{"compound": "reaction Ru(C6H6)(chd)* + O* → Ru(chd)* + cyclo[CH(O)CHCHCHCHCH]* on Ru(10-15)", "system": "chd: 1,3-cyclohexadiene", "method": "harmonic transition-state theory on r2SCAN+rVV10//rev-vdW-DF2", "remark": "the same calculation in rev-vdW-DF2 missed its lab check on barriers; an earlier saddle may be higher", "200 °C forward rate constant per site at unit coverages, log10(k/s⁻¹)": -13.4, "300 °C forward rate constant per site at unit coverages, log10(k/s⁻¹)": -8.7, "400 °C forward rate constant per site at unit coverages, log10(k/s⁻¹)": -5.5, "log10(k_rev/s⁻¹) at 300 °C, per site at unit coverages": -12.7}
{"compound": "the reaction MoO(C6H6)* → MoO* + C6H6* on Mo(321)", "method": "harmonic transition-state theory on r2SCAN+rVV10//rev-vdW-DF2", "remark": "the same calculation in rev-vdW-DF2 missed its lab check on barriers; no saddle was found on the path", "log10 k_fwd (s⁻¹) at 200 °C": 8.7, "log10 k_fwd (s⁻¹) at 300 °C": 9.7, "log10 k_fwd (s⁻¹) at 400 °C": 10.3, "log10(k_rev/s⁻¹) at 300 °C, per site at unit coverages": 11.4}